## Mg5Ag4 in P6_3/mcm
r2SCAN results
avg. Bader vol. (Mg): 6.8 Å3
avg. Bader vol. (Ag): 33.6 Å3

## Mg2In8Sn in C2/m
r2SCAN results
avg. Bader vol. (Mg): 8.1 Å3
avg. Bader vol. (In): 30.2 Å3
avg. Bader vol. (Sn): 30.7 Å3

## Ca3Si2O7 in P2_1/c
r2SCAN results
avg. Bader vol. (Ca): 12.3 Å3
avg. Bader vol. (Si): 2.8 Å3
avg. Bader vol. (O): 16.7 Å3

## C7H6N4Zn in C2/c
r²SCAN+rVV10 results
avg. Bader vol. (Zn): 12.0 Å3
avg. Bader vol. (C): 10.5 Å3
avg. Bader vol. (N): 13.0 Å3
avg. Bader vol. (H): 7.1 Å3

## Pt2AgAu4 in P1
r2SCAN results
avg. Bader vol. (Pt): 17.3 Å3
avg. Bader vol. (Ag): 14.8 Å3
avg. Bader vol. (Au): 17.0 Å3

## Mg6IrPt5 in P2/m
r2SCAN results
avg. Bader vol. (Mg): 5.0 Å3
avg. Bader vol. (Ir): 25.9 Å3
avg. Bader vol. (Pt): 25.5 Å3

## Pd6SbAs2 in C2/m
r2SCAN results
avg. Bader vol. (Pd): 16.3 Å3
avg. Bader vol. (Sb): 18.4 Å3
avg. Bader vol. (As): 15.7 Å3

## Sr2MgRhZn6 in R-3m
r2SCAN results
avg. Bader vol. (Sr): 21.5 Å3
avg. Bader vol. (Mg): 8.9 Å3
avg. Bader vol. (Rh): 23.9 Å3
avg. Bader vol. (Zn): 23.4 Å3